4H-SiC, antisite silicon on the carbon sublattice paired with the oxygen interstitial, 4H polytype, charge -1, spin 1/2, on the hexagonal site of C, about Cs symmetry, nucleus: Si with 4 C at 1.88 to 1.89 Å, 4.89 Å from the atom with the most spin by DD-PBE0 on HSE06 geometries (remark: this charge is never the stable one; the isotropic part lacks core polarization) -> A_iso(²⁹Si) -26.8 MHz, axial component b of the ²⁹Si hyperfine tensor (A∥ = a + 2b) -2.23 MHz
sinoite (Si2N2O), carbon-on-nitrogen substitution paired with antisite nitrogen on the oxygen sublattice, charge +1, spin 1/2, about C1 symmetry, nucleus: Si with 1 O at 1.64 Å, 2 N at 1.70 to 1.71 Å and 1 C at 2.02 Å, 3.15 Å from the atom with the most spin by DD-PBE0 on HSE06 geometries (remark: the isotropic part lacks core polarization) -> A_iso(²⁹Si) -71.5 MHz, axial component b of the ²⁹Si hyperfine tensor (A∥ = a + 2b) -10.3 MHz
zinc-blende Si0.5Ge0.5, cobalt interstitial, an ordered alloy, charge 0, spin 3/2, about Td symmetry, nucleus: Si with 4 Ge at 2.40 Å, 7.21 Å from the atom with the most spin, mean of 4 alike by PBEsol on HSE06 geometries (remark: not a gapped ground state in this method; the isotropic part lacks core polarization) -> A_iso(²⁹Si) -2.62 MHz, axial component b of the ²⁹Si hyperfine tensor (A∥ = a + 2b) -0.06 MHz
diamond cubic Si (space group Fd-3m), W on Si's site, charge -1, spin 1/2, about D2d symmetry, nucleus: Si with 3 Si at 2.35 to 2.36 Å and 1 W at 2.41 Å, 2.41 Å from the atom with the most spin, mean of 4 alike by PBEsol on HSE06 geometries (remark: the isotropic part lacks core polarization) -> A_iso(²⁹Si) 27.2 MHz, axial component b of the ²⁹Si hyperfine tensor (A∥ = a + 2b) 0.33 MHz
β-Si3N4, hafnium-on-silicon substitution paired with a nitrogen vacancy, charge -2, spin 1/2, on the N site with 3 Si at a mean 1.74 Å, about Cs symmetry, nucleus: Si with 4 N at 1.71 to 1.75 Å, 5.2 Å from the atom with the most spin, mean of 2 alike by HSE06 hybrid DFT (remark: the isotropic part lacks core polarization) -> A_iso(²⁹Si) -4.92 MHz, axial component b of the ²⁹Si hyperfine tensor (A∥ = a + 2b) -0.42 MHz
α-quartz SiO2 (space group P3221), sulfur-on-oxygen substitution paired with the sodium interstitial, charge 0, spin 1/2, about C1 symmetry, nucleus: Si with 4 O at 1.59 to 1.62 Å, 3.14 Å from the atom with the most spin by r2SCAN on HSE06 geometries (remark: the isotropic part lacks core polarization) -> A_iso(²⁹Si) -46.9 MHz, axial component b of the ²⁹Si hyperfine tensor (A∥ = a + 2b) -2.78 MHz
hafnon (HfSiO4), aluminum-on-silicon substitution paired with a nitrogen-on-oxygen substitution, charge +1, spin 1/2, about C1 symmetry, nucleus: Si with 4 O at 1.60 to 1.75 Å, 2.55 Å from the atom with the most spin by HSE06 hybrid DFT (remark: this charge is never the stable one; the isotropic part lacks core polarization) -> A_iso(²⁹Si) -25.1 MHz, axial component b of the ²⁹Si hyperfine tensor (A∥ = a + 2b) -3.16 MHz